DFT results

We ran RPBE on rescaled PBEsol geometries on adsorbed atomic S on the (111) surface of Ni in Fm-3m (unreconstructed, with the A step (close-packed, with a square microfacet), on the vicinal (557) surface with terraces 12.0 Å wide, one S per 7.3 Å of step, with S in the terrace's middle, in an hcp hollow, bonded to 3 Ni of the terrace) and found that its local magnetic moment on S is 0.1 μB.